Simulation summary

compound & space group & system & theory & distance from the P atom to its nearest neighbour, Zr (charge -1) [Å] & displacement of the P atom from the lattice site (charge -1) [Å] \\
\hline
hafnium zirconium oxide (HfZrO$_{4}$) & P2$_{1}$, No. 4 & phosphorus substitutional on oxygen ($\mathrm{P_{O}}$), an ordered alloy, on the 2a site with 2 Zr + 1 Hf + 1 O neighbours at a mean 2.21 Å & HSE & 2.37 & 0.60 \\